DFT results

At the r2SCAN level, ScRh4 (I4/m) shows an atomic volume of 15 Å³/atom.

At the HSE06 level, Mg2Cd2HgSeTe4 (Cm) shows an atomic volume of 33 Å³/atom.